Simulation summary

* SeS (selenium monosulfide) [P1], at 1.5 GPa: r2SCAN+D3(BJ) (remark: doubtful) m_e* 1.01 mₑ
* CuGaSi2O6 [R3], -2% biaxial strain in the (0001) plane: DFT (PBEsol) m_e* 0.37 mₑ
* Cs2K2HfSe4 [C222]: SCAN m_e* 0.52 mₑ
* barium gallium aluminum oxide (BaGa₂Al₂O₇) [R32]: LAK m_e* 0.47 mₑ
* ZrSn2PtS8 [P3m1]: AK13 m_e* 0.86 mₑ
* Ge₂H₂Cl₄ [P2₁/c]: rVV10 m_e* 1.84 mₑ
* lithium cadmium gallium telluride (LiCd₂GaTe₄) [I-4]: DFT-LDA m_e* 0.11 mₑ
* lanthanum indium mercury telluride (LaInHgTe₃) [Cmcm]: DFT (PBEsol) m_e* 0.35 mₑ